Calculated properties

| compound | symmetry | method | result |
|---|---|---|---|
| WSiC2 | P3m1 | DFT (r2SCAN) | elastic stiffness constant C33 539.3 GPa; elastic stiffness constant C44 52.70 GPa; ν_VRH 0.328; aggregate compressional wave velocity V_P 6.609 km s⁻¹; polycrystalline transverse sound velocity 3.343 km s⁻¹; Debye temperature derived from elastic moduli 494.5 K |
| HfSSe | P3m1 | PBE+D3(BJ) | elastic stiffness constant C33 44.76 GPa; elastic stiffness constant C44 12.99 GPa |
| CsRbClI | P4mm | optB88-vdW | elastic stiffness constant C33 16.60 GPa; elastic stiffness constant C44 2.15 GPa; ν_VRH 0.307; aggregate compressional wave velocity V_P 2.335 km s⁻¹; polycrystalline transverse sound velocity 1.233 km s⁻¹; Debye temperature derived from elastic moduli 113.4 K |
| NaMgAs | P4/nmm | DFT (r2SCAN) | elastic stiffness constant C33 68.85 GPa; elastic stiffness constant C44 16.84 GPa; ν_VRH 0.243; aggregate compressional wave velocity V_P 4.754 km s⁻¹; polycrystalline transverse sound velocity 2.771 km s⁻¹; Debye temperature derived from elastic moduli 322.4 K |